With optB86b-vdW, we obtain for W2N3 (space group P63/mmc) (+3.6% uniaxial strain along [0001]) a density of states within about 0.2 eV of the Fermi level of 0.402 states/eV per atom, an energy relative to the unstrained cell of 2.679 meV/atom and a uniaxial stress, positive in tension of 2.162 GPa.

With DFT-HSE06, we obtain for TiVMo2N2 (space group Amm2) a density of states within about 0.2 eV of the Fermi level of 0.432 states/eV per atom.